Computed values

When the substitutional-interstitial Ni-O pair (Ni on the Cu site) in copper (Fm-3m) (supercell of 108 sites, pair distance 4.03 Å, 1 shared host neighbour, O with 6 neighbouring Cu) is calculated with r2SCAN meta-GGA, the Ni site moment, m(Ni) is 0.00 μ_B and the O site moment, m(O) is 0.00 μ_B.
We ran rev-vdW-DF2 on 6-layer WSe2 with AbA BcB CaC AbA BcB CaC stacking (sites labeled bottom to top, uppercase for anions and lowercase for cations) (remark: not checked against measurements) and found that its valence band edge referenced to the upper vacuum level is -5.168 eV and its CBM energy referenced to the top-surface vacuum level is -4.203 eV.
We ran LAK on r²SCAN geometries on a Zn atom (bonded to 4 O at 1.91 to 2.01 Å) in amorphous In-Ga-Zn oxide (In:Ga:Zn = 1:3:2) (defect-free, quenched sample 1) (remark: such values missed their lab check; a learned potential made the glass) and found that its ⁶⁷Zn quadrupole coupling C_Q (eQV_zz/h) is 22.6 MHz.
We ran r²SCAN-D4//ωB97X-D3(BJ) on TaCl4(OH) → TaCl4 + OH (gas phase) (remark: not checked against measurements) and found that its bond dissociation energy at 0 K is 4.41 eV.
When gaseous NFBr2⁺ (doublet, cation of: dibromofluoroamine) is calculated with ωB97X-D3(BJ), the internuclear separation R(N–F) is 1.320 Å, the N(center)–Br(ligand) distance is 1.791 Å, the bond angle ∠(Br–N–Br) is 127 degrees and the θ_Br-N-F is 116 degrees.
When a N interstitial (N_i) in ordered Hf0.5Zr0.5O2 (Pc) (polar orthorhombic phase, alternating Hf and Zr (001) layers, charge state +1, C1 symmetry) is calculated with r2SCAN meta-GGA, the shortest N–O bond length at the defect is 1.403 Å and the total spin moment m_spin is 0 μ_B.
When benzotriazole adsorbed on 4H-SiC(0001), with one OH on each top Si atom (coverage 1.02 per nm², intact) is calculated with r²SCAN+rVV10 (remark: an idealized termination), the Bader charge on the adsorbate (net, positive for electron loss) is 0.02 e and the VL shift upon adsorption is 0.00 eV.
When Mg replacing Sn (Mg_Sn) in rutile tin(IV) oxide (lowest-energy configuration for each charge state) is calculated with HSE06 hybrid DFT (remark: not checked against measurements), the hydrostatic strain-induced shift in formation energy for charge state q = -2 at ΔV/V = -1.5%, with E_F at the valence band maximum is 36 meV, the hydrostatic strain-induced shift in formation energy for charge state q = -2 at ΔV/V = +1.5%, with E_F at the valence band maximum is -46 meV, the formation enthalpy change of the defect in charge state -2 with -2% equibiaxial strain in the (001) plane, Fermi energy at the valence-band edge is 95 meV, the formation enthalpy change of the defect in charge state -2 with +2% equibiaxial strain in the (001) plane, Fermi energy at the valence-band edge is -118 meV, the change in defect formation energy at -1% strain under uniaxial stress along [100], charge state -2, Fermi level at the VBM is 16 meV and the change in defect formation energy at +1% strain under uniaxial stress along [100], charge state -2, Fermi level at the VBM is -8 meV.